Task: estimate the PBEsol result for ZnTi3C (No. 221).
Answer: calculated E_gap 0.00 eV

Q: What does r2SCAN's bands fitted to HSE06's (with spin-orbit coupling) give for Cu3Li2KAs2 (No. 166) (temperature: 600, bands: hse06, doping: 20)?
A: The signed HSE06+SOC energy gap of the underlying bands (negative = overlap) is 0.74 eV.

Task: estimate the r2SCAN result for PbFCl-type LaSeF (P4/nmm).
Answer: formation enthalpy -3.35 eV atom⁻¹

Task: estimate the HSE06 result for Au3AgS2 (No. 166).
Answer: calculated minimum direct energy gap 2.37 eV and calculated SOC-corrected band gap 1.97 eV

Task: estimate the r2SCAN result for NaPtP (P213).
Answer: V/N 20.2 Å³ per atom

Task: estimate the r2SCAN result for BaAlH4Br (R3m).
Answer: V/N 19.9 Å³ per atom

Task: estimate the r2SCAN+U result for CrCuO2 (No. 62).
Answer: conduction-band effective mass 2.12 m_0

Q: What does HSE06 give for AcLaCs2O4 (No. 164)?
A: The calculated minimum direct energy gap is 4.12 eV.